TiVW6 [P4/mmm] was studied in HSE, where its calculated band gap equals 0.00 eV.
Within BEEF-vdW, ordered Ga0.2Al0.8P [I-4] (biaxially strained by +1.6% in the (001) plane, cell otherwise fixed) is found to have a calculated band gap of 1.83 eV.
Within rVV10, ZrSn2S5Se [P3m1] is found to have a calculated band gap of 0.59 eV.
Within optB88-vdW, RbK2LuBr6 [R3] is found to have a calculated band gap of 4.42 eV.
Ag7P [Fm-3m] was studied in r²SCAN, where its calculated band gap equals 0.00 eV.
Within GGA-PBEsol, Ga2Al2P3Sb [R3m] (+4.5% [0001]/[1-100] shear strain) (remark: doubtful: the gap is so narrow that the bands may be crossed or inverted) is found to have a calculated band gap of 0.10 eV.
Cd3HgS2Se2 [R3m] was studied in rVV10, where its calculated band gap equals 0.00 eV.
Within HISS, CdMg2S2Se [R3m] (4 GPa) is found to have a calculated band gap of 3.19 eV.
Within HSE, FeCoAl2 [Fm-3m] (15 GPa) is found to have a calculated band gap of 0.00 eV.
Experiment gives SiO2 (phase not stated) a band gap of 9.0 eV (indirect). SiO2 [Ibam] was studied in HSE, where its calculated band gap equals 7.52 eV.
LaInSiGe [P3m1] was studied in HSE12, where its calculated band gap equals 0.00 eV.
Within LAK, CaLa2AlO [P4/mmm] is found to have a calculated band gap of 0.00 eV.